Simulation summary

[SevenNet-0 (machine-learned potential)] Zn4MoHf [F-43m]: mean atomic volume = 15 Å³ per atom